DFT results

crystal & space group & case & theory & remark & result \\
\hline
ordered Cs0.75Rb0.25AsH & P1, triclinic & 2 GPa & MACE-MPA-0+D3(BJ) (machine-learned potential) & - & cell volume per atom 23.5 Å^3/atom \\
Ti2MoIr & Fm-3m, cubic & - & BEEF-vdW & - & cell volume per atom 15.3 Å^3/atom \\
Ti2VMoC4 & P2/m, monoclinic & - & HSE06 hybrid DFT & - & theoretical electronic band gap 0.00 eV \\
Ti3Ru2PtFe3Al3 & Imm2 & - & vdW-DF-cx & doubtful: it includes the strain energy of another functional's geometry & formation energy from the elements -0.70 eV/atom \\
TaPt & Pmma, orthorhombic & - & DFT (PBEsol) & - & formation energy from the elements -0.65 eV/atom \\
ordered GeTe0.5SSe0.5 & Cm, monoclinic & - & optB88-vdW & doubtful: it includes the strain energy of another functional's geometry & formation energy from the elements -0.21 eV/atom \\
Sn2SiS2Se4 & P3m1, trigonal & 2 GPa & r2SCAN+D3(BJ) & - & cell volume per atom 22.2 Å^3/atom \\
Hf2Mn3Ga & R-3m, rhombohedral & (0001) in-plane biaxial strain of +1% & DFT (PBEsol) & - & wavenumber of the lowest-lying optical phonon at the Brillouin zone centre (negative if imaginary) 102.3 cm-1 \\